Simulation summary

Within PBE+U, the beryllium cobalt oxide BeCo<sub>2</sub>O<sub>4</sub> (space group Fd-3m, cubic) is found to have a volume per atom of 8.2 Å³/atom. the Mn-In-Al compound MnInAl (space group Fmmm, orthorhombic) (biaxial ε<sub>∥</sub> = -0.8%, (010) plane) was studied in PET-OMat-S (machine-learned potential), where its volume per atom equals 18.2 Å³/atom. Within PET-OMat-S (machine-learned potential), the titanium chromium nitride TiCrN<sub>2</sub> (space group P4/mmm, tetragonal) is found to have a volume per atom of 9.2 Å³/atom. Within r2SCAN meta-GGA, the tungsten molybdenum nitride W<sub>5</sub>MoN<sub>6</sub> (space group Imm2, orthorhombic) is found to have a volume per atom of 10.4 Å³/atom. ordered In<sub>0.2</sub>Al<sub>0.2</sub>Ga<sub>0.6</sub>Sb (space group Pm, monoclinic) (uniaxially strained by +1% along [001]) was studied in CHGNet 0.3.0 (machine-learned potential), where its strain energy equals 0.040 meV per atom and its uniaxial tensile stress (negative in compression) equals 0.145 GPa. W2MoSi6 (space group C222) (-2% biaxial strain in the (001) plane) was studied in GGA-PBEsol, where its volume per atom equals 13.0 Å³/atom. Within GGA-PBEsol, ordered Ge<sub>0.2</sub>Si<sub>0.8</sub> (space group R3m, rhombohedral) (biaxial ε<sub>∥</sub> = +1%, (10-10) plane) (remark: doubtful: the gap is so narrow that the bands may be inverted) is found to have a harmonic mean of the directional hole effective masses of 0.184 m0. Within optB88-vdW, SrLaFe2O6 (space group P4/mmm) (remark: doubtful: it includes the strain energy of another functional's geometry) is found to have a formation energy of -2.64 eV per atom.